Calculated properties

C1 Ge5 Sn6 (P3m1, #156); PET-MAD-S 1.6 (machine-learned potential); arithmetic mean of the Voigt and Reuss shear moduli 24.28 GPa; aggregate Young's modulus Y (VRH) 62.89 GPa; C11 77.70 GPa; C12 34.46 GPa; C13 31.72 GPa; C33 115.3 GPa
Ca3HfTiO7 (I4mm), at 4 GPa; GW (G0W0 from r2SCAN); calculated band gap 3.8 eV